W2Mo2Se6TeS, sheet by HSE (remark: doubtful: it includes the strain energy of another functional's geometry) -> enthalpy of mixing from the two-dimensional end members WMoSe3Te and WMoSe3S of the same structure type -2.697 meV per atom